Calculated properties

1. B2 LuMg (210) (Pm-3m): DFT-r2SCAN surface energy 1.18 J/m²
2. Ba3Cu4As4 (41-1) (C2/m): DFT-r2SCAN surface energy 0.60 J/m²